DFT (r2SCAN) gives Rh6MoV (space group No. 187) a 11 component of the elastic stiffness tensor in Voigt notation of 493 GPa, a 12 component of the elastic stiffness tensor in Voigt notation of 180 GPa, a 13 component of the elastic stiffness tensor in Voigt notation of 176 GPa, a 33 component of the elastic stiffness tensor in Voigt notation of 546 GPa and a 44 component of the elastic stiffness tensor in Voigt notation of 120 GPa.
DFT (r2SCAN) gives Al2AuNi3Hf2 (space group No. 156) a 5d-projected electron count per Hf site in the occupied bands of 3.1, an occupied Hf 5d band center relative to the Fermi level of -2.72 eV, a 3d-projected electron count per Ni site in the occupied bands of 8.8, an occupied Ni 3d band center relative to the Fermi level of -2.23 eV, a 5d-projected electron count per Au site in the occupied bands of 9.4 and an occupied Au 5d band center relative to the Fermi level of -5.99 eV.
DFT (r2SCAN) predicts that HfMnPt2 (space group P4/mmm) has a magnetic moment of 0.00 μ_B/atom.
DFT (r2SCAN) predicts that Cr4Zr2Si5 (space group No. 72) has a plasma energy of 1.66 eV, a √⟨v_F²⟩ of 1.79 ×10⁵ m/s, a resistivity–mean free path product (ρλ) of 34.9 ×10⁻¹⁶ Ω m², a lowest free-carrier plasma energy of 1.08 eV, a largest principal value of ωp of 2.29 eV and a ρλ product along the best axis of 20.5 ×10⁻¹⁶ Ω m².
DFT (r2SCAN) predicts that Al9YCa2 (space group No. 166) has an average volume of calcium atoms by Bader partitioning of 14.4 Å³, an average volume of yttrium atoms by Bader partitioning of 18.0 Å³ and an average volume of aluminum atoms by Bader partitioning of 21.3 Å³.
r2SCAN+rVV10 predicts that C7H8Cl2Pt (space group No. 15) has an E_coh (SOC) of 4.58 eV/atom.
DFT (r2SCAN) gives Rh5Mo3 (space group No. 38) a volume of 14.2 Å3/atom.
DFT (r2SCAN) gives Sc2Cr4Si5 (space group Ibam) a max. atomic-sphere spin moment ms of 1.81 Bohr magnetons, an average spin splitting within 1 eV below the valence band maximum of 0.034 eV, a mean spin-splitting energy over the first 1 eV of the unoccupied bands of 0.044 eV, a maximum spin polarisation of the current of 8 % and an energy of the most stable non-altermagnetic spin configuration with respect to the most stable altermagnetic one of 3.0 meV per magnetic atom.
DFT (r2SCAN) predicts that MgCu4Zn8 (space group I4/m) has a L* of 85, a CIELAB a* (+ red, − green) of 0.00, a CIELAB b* of -3 and a C* of 3.
r2SCAN+rVV10 predicts that NpNa2RbBr6 (space group No. 146) has an energy separation to the next valence band of the same spin of 0.09 eV and an absolute energy difference between the majority- and minority-spin VBMs of 1.98 eV.
r2SCAN+rVV10 shifted to the HSE06 gap predicts that ScAgTe2 (space group No. 160) has a calculated offset of the absorption onset above the band gap of 0.89 eV, a photon energy hν at the 10 per micron onset of direct absorption of 2.06 eV, a coefficient of direct absorption for 589 nm light of 14 per μm and a theoretical maximum power conversion efficiency of a 0.5 μm thick solar cell from direct absorption of 10.8 %.
r2SCAN+rVV10 gives Cs5InP4Se12 (space group No. 84) an electron effective mass for density of states calculations of 0.80 mₑ, a NC (300 K) of 1.8e+19 per cm³, a CB1–CB2 separation of 0.19 eV, an effective mass of a hole (m*h) of 1.8 mₑ, a hole density-of-states effective mass of 2.3 mₑ and a Nv at 300 K of 9e+19 per cm³.
r2SCAN+rVV10 gives UAg2Na2Te4 (space group No. 12) a Vzz(Na) of 0.48 ×10²¹ V/m², a Na quadrupolar asymmetry parameter ηQ of 0.24, an absolute value of eQV_zz/h at the sodium nucleus of 1.22 MHz, a highest Na NQR frequency of 0.613 MHz, a Vzz(Ag) of 1.49 ×10²¹ V/m² and an Ag quadrupolar asymmetry parameter ηQ of 0.80.
r2SCAN+rVV10 predicts that Rb4Y3PaS8 (space group R-3m) has a dNN(Y–S) of 2.77 Å, a dNN(Pa–S) of 2.78 Å and a dNN(Rb–S) of 3.29 Å.
r2SCAN+rVV10 shifted to the HSE06 gap gives Cd(SH)I (space group Pmn21) a refractive index at 589 nm for light polarized along a of 2.40, a nb(589 nm) of 2.37 and a real part of the refractive index for E ∥ c at 589 nm of 2.46.
r2SCAN + SOC gives Al2CaAs2O7 (space group No. 155) a valence-band spin-splitting energy of 0.00 meV and an energy separation of the spin-split conduction bands of 6 meV.